Simulation summary

When H4SnNCl3 (space group R3) (at 1.5 GPa) is calculated with DFT (LDA), the lowest optical-branch frequency at the BZ center (negative for an imaginary mode) is 58.09 1/cm.

When PtIn2 (space group Fm-3m) (+2.25% uniaxial strain along [110], other dimensions held) is calculated with DFT-r2SCAN, the lowest optical-branch frequency at the BZ center (negative for an imaginary mode) is 124.9 1/cm.

We ran DFT-HSE06 on Ti$_{3}$NbCN$_{3}$ (space group P4mm) and found that its lowest optical-branch frequency at the BZ center (negative for an imaginary mode) is 168.2 1/cm.

When Ba$_{2}$InBiO$_{6}$ (space group Fm$\bar{3}$m) is calculated with vdW-DF2, the lowest optical-branch frequency at the BZ center (negative for an imaginary mode) is -137.3 1/cm.

We ran SevenNet-0 (machine-learned potential) on SrNi (space group P6$_{3}$/mmc) (at the lattice parameters of BaNi) and found that its lowest optical-branch frequency at the BZ center (negative for an imaginary mode) is -95.84 1/cm.

We ran rVV10 on Kr (krypton) (space group Pm$\bar{3}$n) (at 1.5 GPa) and found that its lowest optical-branch frequency at the BZ center (negative for an imaginary mode) is 25.68 1/cm.

When 1T-HfS2 (space group P-3m1) (+3.6% uniaxial strain along [1-100]) is calculated with r²SCAN+D3(BJ), the lowest optical-branch frequency at the BZ center (negative for an imaginary mode) is 145.3 1/cm, the lattice thermal conductivity at 300 K, averaged over x, y and z is 11.99 W m⁻¹ K⁻¹, the κ$_{L}$ perpendicular to c at 300 K is 16.51 W m⁻¹ K⁻¹, the κ$_{ph}$ ∥ c at 300 K is 2.971 W m⁻¹ K⁻¹ and the average κ$_{L}$ at 300 K (isotopically pure) is 12.07 W m⁻¹ K⁻¹.

When ordered Sn$_{0.375}$Si$_{0.625}$ (space group P$\bar{4}$3m) is calculated with DFT (LDA), the lowest optical-branch frequency at the BZ center (negative for an imaginary mode) is 71.59 1/cm.

When full-Heusler TiNi$_{2}$Sn is calculated with PET-OMat-S (machine-learned potential), the lowest optical-branch frequency at the BZ center (negative for an imaginary mode) is 112.1 1/cm.

We ran vdW-DF2 on MgLiVO$_{4}$ (space group Cmcm) (at 2.5 GPa) and found that its lowest optical-branch frequency at the BZ center (negative for an imaginary mode) is 115.8 1/cm.

When NiAg5 (space group Cmmm) (-0.75% biaxial strain in the (001) plane) is calculated with MACE-MPA-0 (machine-learned potential), the lowest optical-branch frequency at the BZ center (negative for an imaginary mode) is 85.80 1/cm.

When Sr$_{2}$TeBr$_{2}$ (space group R$\bar{3}$m) is calculated with rVV10, the lowest optical-branch frequency at the BZ center (negative for an imaginary mode) is 55.09 1/cm.